DFT results

Q: What does DFT-PBE give for rock-salt MgS (Fm3̄m, No. 225)?
A: The orientationally averaged electronic relative permittivity εr,∞ is 5.414.
When it is measured, the electronic permittivity is 5.11 (rock-salt).

Q: What does DFT-PBEsol give for rutile TiO2 (P42/mnm) (+3% shear strain between [100] and [001])?
A: The orientationally averaged electronic relative permittivity εr,∞ is 7.971 and the mean long-wavelength refractive index is 2.823.
As measured, unstrained TiO2 (rutile, P42/mnm) has an electronic permittivity of 7 and a refractive index of 2.616 (at 589 nm, lower of two principal indices).

Task: estimate the DFT-PBEsol result for InGaCdO4 (R3m) (remark: doubtful).
Answer: orientationally averaged electronic relative permittivity εr,∞ 5.368 and mean long-wavelength refractive index 2.317

Q: What does DFT-PBEsol give for monoclinic CsH₂PO₄ (P2₁/m, No. 11) (-4.5% uniaxial strain along [001])?
A: The orientationally averaged electronic relative permittivity εr,∞ is 2.475 and the mean long-wavelength refractive index is 1.573.
In the lab, unstrained CsH2PO4 (P21/m) shows a refractive index of 1.524 (at 589 nm, greatest principal value, optical microscopy).

Task: estimate the DFT-PBE result for tetragonal SnMgN₂ (I4̄2d, No. 122) (remark: doubtful).
Answer: orientationally averaged electronic relative permittivity εr,∞ 6.525 and mean long-wavelength refractive index 2.554

Task: estimate the DFT-PBEsol result for trigonal Ga₃P₂As (P3m1, No. 156) (remark: doubtful).
Answer: orientationally averaged electronic relative permittivity εr,∞ 11.65 and mean long-wavelength refractive index 3.413

Q: What does DFT-PBEsol give for orthorhombic Al₅InP₆ (Pmm2, No. 25) (remark: doubtful)?
A: The orientationally averaged electronic relative permittivity εr,∞ is 8.692 and the mean long-wavelength refractive index is 2.948.

Q: What does DFT-PBE give for rhombohedral ordered In₀.₅Ga₀.₅N (R3̄m, No. 166) (on the lattice of InAlN2) (remark: doubtful)?
A: The orientationally averaged electronic relative permittivity εr,∞ is 8.959 and the mean long-wavelength refractive index is 2.993.